Computed values

P-4m2 GaAlAs$_2$ with 3.4×10²⁰ Te atoms/cm³ occupying 1.56% of the As positions, ordered alloy, neutral dopants in a periodic supercell, undoped r2SCAN lattice parameters, without SOC | r²SCAN (remark: the same calculation in HSE06 missed its lab check) | rise of the absorption edge (undoped host with as many electrons in rigid bands): 0.312 eV | optical effective mass (undoped host with as many electrons in rigid bands): 0.277 m_e | unscreened plasma energy (undoped host with as many electrons in rigid bands): 1.31 eV
InGaZnO$_4$ (R3m) containing 1.4×10²¹ cm⁻³ of I_O defects (2.78% of O sites), separate Ga and Zn layers, neutral dopants (periodic supercell), site neighbored by 1 Ga and 3 Zn, pristine r2SCAN lattice, spin-orbit coupling excluded | HSE06 on r2SCAN geometries (remark: this method missed its lab check) | rise of the absorption edge (undoped host with as many electrons in rigid bands): 1.341 eV | optical effective mass (undoped host with as many electrons in rigid bands): 0.455 m_e | unscreened plasma energy (undoped host with as many electrons in rigid bands): 2.03 eV
Zn2SnO4 (P4122) with Ce on 3.12% of the Zn sites (7.7×10²⁰ cm⁻³), periodic array of neutral dopants, site beside 4 O, at the undoped r2SCAN lattice, no spin-orbit coupling | r²SCAN (remark: the same calculation in HSE06 missed its lab check; the relaxation didn't fully converge) | rise of the absorption edge (undoped host with as many electrons in rigid bands): 0.963 eV | optical effective mass (undoped host with as many electrons in rigid bands): 0.399 m_e | unscreened plasma energy (undoped host with as many electrons in rigid bands): 1.63 eV
Hg-doped GaAs (F-43m, 3.4×10²⁰ cm⁻³, 1.56% of Ga sites substituted), neutral dopants on a regular lattice, r2SCAN cell of the dopant-free crystal, SOC off | TASK on r2SCAN geometries (remark: the same calculation in HSE06 missed its lab check) | rise of the absorption edge: 0.174 eV | optical effective mass of the holes: 0.424 m_e | unscreened plasma energy: 1.06 eV
InSb (F-43m) with Sn on 3.12% of the In sites (4.5×10²⁰ cm⁻³), periodic array of neutral dopants, at the undoped r2SCAN+rVV10 lattice, no spin-orbit coupling | HSE06 on r2SCAN geometries (remark: this method missed its lab check; the sampled k-points may miss some valleys) | rise of the absorption edge (undoped host with as many electrons in jellium): 1.028 eV | optical effective mass (undoped host with as many electrons in jellium): 0.176 m_e | unscreened plasma energy (undoped host with as many electrons in jellium): 1.88 eV
P-doped ZnTe (F-43m, 2.8×10²⁰ cm⁻³, 1.56% of Te sites substituted), ordered neutral dopants, r2SCAN+rVV10 lattice parameters of the pristine host, spin-orbit coupling neglected | LAK on r2SCAN geometries (remark: the same calculation in HSE06 missed its lab check) | rise of the absorption edge: 0.166 eV | optical effective mass of the holes: 0.528 m_e | unscreened plasma energy: 0.852 eV
MgZnO2 (Pmc21) with Nb on 6.25% of the Mg sites (1.3×10²¹ cm⁻³), ordered alloy, periodic array of neutral dopants, at the undoped r2SCAN lattice, no spin-orbit coupling | TASK on r2SCAN geometries (remark: the same calculation in HSE06 missed its lab check) | rise of the absorption edge (undoped host with as many electrons in rigid bands): 1.032 eV | optical effective mass (undoped host with as many electrons in rigid bands): 0.515 m_e | unscreened plasma energy (undoped host with as many electrons in rigid bands): 1.88 eV
ZnTe (F-43m) with N on 6.25% of the Te sites (1.1×10²¹ cm⁻³), periodic array of neutral dopants, at the undoped r2SCAN+rVV10 lattice, no spin-orbit coupling | r²SCAN (remark: the same calculation in HSE06 missed its lab check) | rise of the absorption edge: -0.157 eV | optical effective mass of the holes: 0.586 m_e | unscreened plasma energy: 1.62 eV